Calculated properties

Calculations on VMn8 in I4/mmm, No. 139 with GGA-PBEsol yield a magnetic moment of 0.58 μB per atom.
With r2SCAN meta-GGA, we obtain for Mo2Al3 in I4/mmm, No. 139 a 589 nm reflectivity of 55.42 %, a n at 589 nm of 3.415, a k (589 nm) of 3.339, a n at 193 nm of 2.051 and a k (193 nm) of 2.945.
With r2SCAN meta-GGA, we obtain for ordered Sb2S0.5Se2.5 in C2/m, No. 12 a DOS within ~0.2 eV of EF of 0.099 states/eV per atom.
With DFT-LDA, we obtain for Co4Ga in I4/m, No. 87 an elastic stiffness c13 of 196.2 GPa, an elastic stiffness c33 of 306.4 GPa, an elastic stiffness c44 of 131.2 GPa, a largest on-site spin moment of 1.209 μ_B, a magnetocrystalline anisotropy energy (positive for an easy axis) of 0.075 meV atom⁻¹ and a uniaxial magnetocrystalline anisotropy constant Ku (positive for easy axis) of 1.143 MJ/m³.